Computed values

Task: estimate the r²SCAN, with independent particles result for C15 V$_{2}$Zr [Fd$\bar{3}$m, cubic].
Answer: film k at 365 nm 3.18 and real part of the film's complex refractive index at 365 nm 2.37

Task: estimate the r²SCAN with the gap of HSE06, with independent particles result for cubic BAs [F-43m].
Answer: film k at 365 nm 0.00 and real part of the film's complex refractive index at 365 nm 3.41

Task: estimate the r²SCAN, with independent particles result for AlB2-type YB$_{2}$.
Answer: film k at 365 nm 1.65 and real part of the film's complex refractive index at 365 nm 2.87

Task: estimate the r²SCAN, with independent particles result for Hf$_{3}$YN$_{4}$ [C2/m, monoclinic].
Answer: film k at 365 nm 0.52 and real part of the film's complex refractive index at 365 nm 1.48

Task: estimate the r²SCAN, with independent particles result for Ti$_{4}$AlN$_{3}$ MAX phase.
Answer: film k at 365 nm 2.07 and real part of the film's complex refractive index at 365 nm 1.81

Task: estimate the r²SCAN+rVV10, with independent particles result for La4Pt3Te [P63/mmc].
Answer: film k at 365 nm 2.13 and real part of the film's complex refractive index at 365 nm 3.42

Task: estimate the r²SCAN with the gap of HSE06, with independent particles result for RuLaCa$_{2}$O$_{6}$ [Pc, monoclinic].
Answer: film k at 365 nm 0.28 and real part of the film's complex refractive index at 365 nm 2.43

Task: estimate the r²SCAN, with independent particles result for InHf [P4/mmm, tetragonal].
Answer: film k at 365 nm 2.61 and real part of the film's complex refractive index at 365 nm 2.88

Q: What does r²SCAN, with independent particles give for Sc2Ir [Fd-3m]?
A: The film k at 365 nm is 2.75 and the real part of the film's complex refractive index at 365 nm is 2.70.

Q: What does r²SCAN, with independent particles give for Pb$_{8}$Li$_{4}$K [I4/mmm, tetragonal]?
A: The film k at 365 nm is 3.29 and the real part of the film's complex refractive index at 365 nm is 1.59.

Q: What does r²SCAN, with independent particles give for Sc2Cu2In [P4/mbm]?
A: The film k at 365 nm is 2.08 and the real part of the film's complex refractive index at 365 nm is 2.12.

Task: estimate the r²SCAN, with independent particles result for Ga$_{3}$ZnY$_{4}$ [Im$\bar{3}$m, cubic].
Answer: film k at 365 nm 2.96 and real part of the film's complex refractive index at 365 nm 1.70

Task: estimate the r²SCAN, with independent particles result for Zn$_{3}$Fe$_{13}$ [Amm2, orthorhombic].
Answer: film k at 365 nm 2.70 and real part of the film's complex refractive index at 365 nm 2.40

Task: estimate the r²SCAN, with independent particles result for NiTiY [P4/nmm, tetragonal].
Answer: film k at 365 nm 2.72 and real part of the film's complex refractive index at 365 nm 2.54

Task: estimate the r²SCAN, with independent particles result for Ta2NbPt3 [Pmma].
Answer: film k at 365 nm 2.57 and real part of the film's complex refractive index at 365 nm 2.66

Task: estimate the r²SCAN, with independent particles result for InCo$_{2}$Zr$_{2}$ [P4/mbm, tetragonal].
Answer: film k at 365 nm 3.10 and real part of the film's complex refractive index at 365 nm 2.38

Task: estimate the r²SCAN, with independent particles result for Tl$_{4}$Pt$_{2}$Er$_{5}$ [Pbam, orthorhombic].
Answer: film k at 365 nm 2.56 and real part of the film's complex refractive index at 365 nm 2.06

Q: What does r²SCAN, with independent particles give for Mn2FeSn3 [Cmmm]?
A: The film k at 365 nm is 2.75 and the real part of the film's complex refractive index at 365 nm is 2.54.

Q: What does r²SCAN, with independent particles give for Sc$_{3}$As$_{2}$Te [C2/m, monoclinic]?
A: The film k at 365 nm is 1.91 and the real part of the film's complex refractive index at 365 nm is 3.04.

Task: estimate the r²SCAN with the gap of HSE06, with independent particles result for pyrochlore La2Ti2O7 [Fd-3m].
Answer: film k at 365 nm 0.00 and real part of the film's complex refractive index at 365 nm 2.47

Task: estimate the r²SCAN, with independent particles result for LuMn6Ge6 [P6/mmm].
Answer: film k at 365 nm 2.52 and real part of the film's complex refractive index at 365 nm 3.05

Task: estimate the r²SCAN, with independent particles result for Zr$_{4}$SiC$_{3}$ [P6$_{3}$/mmc, hexagonal].
Answer: film k at 365 nm 2.18 and real part of the film's complex refractive index at 365 nm 2.65

Q: What does r²SCAN, with independent particles give for Co$_{3}$Fe$_{4}$Ge [R$\bar{3}$m, rhombohedral]?
A: The film k at 365 nm is 2.88 and the real part of the film's complex refractive index at 365 nm is 2.05.

Q: What does r²SCAN, with independent particles give for Y2MnSi2 [C2/m]?
A: The film k at 365 nm is 2.20 and the real part of the film's complex refractive index at 365 nm is 2.56.